DFT results

## GaLa₁₂Si₅ (Immm)
DFT (r2SCAN) results
E_form: -0.55 eV per atom

## Ca₃MgN₆Pa₂ (C2/m)
DFT (r2SCAN) results
E_form: -1.57 eV per atom

## TlPm(SO4)2 (C2/m)
DFT (r2SCAN) results
E_form: -2.02 eV per atom

## La₂MgO₆V (P2₁/c)
r2SCAN+U results
E_form: -3.36 eV per atom

## V3CrGa2C2 (P3m1)
DFT (r2SCAN) results
E_form: -0.46 eV per atom

## F₈MgSb₂ (C2/m)
r2SCAN+rVV10 results
E_form: -2.79 eV per atom

## Co₃Ni₃Si₂ (R3m)
DFT (r2SCAN) results
E_form: -0.26 eV per atom

## Ag₃O₁₂Pd₄Sr (Im3̄)
DFT (r2SCAN) results
E_form: -0.68 eV per atom

## F₆LiRb₂Sc (Fm3̄m)
DFT (r2SCAN) results
E_form: -3.60 eV per atom

## LaS₃Tb (Pnma)
DFT (r2SCAN) results
E_form: -2.48 eV per atom

## Fr₂P₂Pt (Cmcm)
r2SCAN+rVV10 results
E_form: -0.63 eV per atom

## CrIrNi₂ (Pmm2)
DFT (r2SCAN) results
E_form: -0.04 eV per atom

## C₁₄H₂₀O₂S (P1)
r2SCAN+rVV10 results
E_form: -0.15 eV per atom

## Bi₂Pd₃Te₂ (C2/m)
DFT (r2SCAN) results
E_form: -0.32 eV per atom

## Bi₃InPd₄Sr₂ (P4̄m2)
r2SCAN+rVV10 results
E_form: -0.65 eV per atom

## CsF₆HgRb (P3m1)
DFT (r2SCAN) results
E_form: -2.02 eV per atom

## Co₃Na₃NiO₈ (R3̄m)
r2SCAN+U results
E_form: -1.42 eV per atom

## Na4LiCuF8 (Cmmm)
DFT (r2SCAN) results
E_form: -2.65 eV per atom

## Mn₂O₈Ra₃ (R3̄m)
r2SCAN+U results
E_form: -2.39 eV per atom

## PuRb₃Sc₂Se₆ (C2/m)
r2SCAN+rVV10 results
E_form: -1.84 eV per atom

## La₅Ni₂Te (I4/mcm)
DFT (r2SCAN) results
E_form: -0.56 eV per atom

## NbTiV (P4/nmm)
DFT (r2SCAN) results
E_form: 0.04 eV per atom

## Br₃NaTl (C2/c)
r2SCAN+rVV10 results
E_form: -1.10 eV per atom

## AuPt₅Y₂ (Pbam)
DFT (r2SCAN) results
E_form: -1.03 eV per atom

## Cl₈H₂OsRb (P1̄)
r2SCAN+rVV10 results
E_form: -0.98 eV per atom

## N₂OZr₂ (P1)
DFT (r2SCAN) results
E_form: -2.40 eV per atom

## OPScSr (Pmc2₁)
DFT (r2SCAN) results
E_form: -2.33 eV per atom

## LiBaSbCl6 (P312)
r2SCAN+rVV10 results
E_form: -1.90 eV per atom

## BeF₆Li₄ (Cc)
DFT (r2SCAN) results
E_form: -3.23 eV per atom

## Nd5As4O12Cl3 (P2/c)
DFT (r2SCAN) results
E_form: -2.68 eV per atom

## Bi₆O₂₇Ru₈Zn₂ (C2)
DFT (r2SCAN) results
E_form: -1.22 eV per atom

## Ag₃HfTe₄Tl (P4̄3m)
r2SCAN+rVV10 results
E_form: -0.33 eV per atom